We ran HSEsol on Sr<sub>2</sub>SiSe<sub>4</sub> [Ama2] and found that its energy of formation is -1.57 eV/atom.
We ran r²SCAN+rVV10 on Rb3Sb7 [R3] and found that its energy of formation is -0.25 eV/atom.
We ran r²SCAN+rVV10 on KAlS<sub>2</sub> [P2<sub>1</sub>2<sub>1</sub>2<sub>1</sub>] and found that its energy of formation is -1.48 eV/atom.
When Y2MnCoC2 [P42/mnm] is calculated with r²SCAN, the energy of formation is -0.37 eV/atom.
When AsCl<sub>9</sub> [C2/c] is calculated with r²SCAN+D3, the energy of formation is -0.42 eV/atom.
When CaCd<sub>4</sub>O<sub>5</sub> [I4/m] is calculated with r²SCAN, the energy of formation is -1.66 eV/atom.
We ran r²SCAN on LiBeBO<sub>3</sub> [Cc] and found that its energy of formation is -2.70 eV/atom.
We ran r²SCAN on TiMnFe<sub>4</sub>Si<sub>2</sub> [P4/mmm] and found that its energy of formation is -0.33 eV/atom.
When LiYBe<sub>2</sub>O<sub>4</sub> [I-4] is calculated with r²SCAN, the energy of formation is -2.96 eV/atom.
When ScMg<sub>4</sub>Au<sub>3</sub> [Pbam] is calculated with r²SCAN, the energy of formation is -0.57 eV/atom.
When SrMg<sub>2</sub>Al<sub>2</sub>N<sub>4</sub> [Cm] is calculated with HSE06, the energy of formation is -1.11 eV/atom.
We ran r²SCAN on Hf<sub>9</sub>VIr<sub>3</sub>Si [P6<sub>3</sub>/mmc] and found that its energy of formation is -0.58 eV/atom.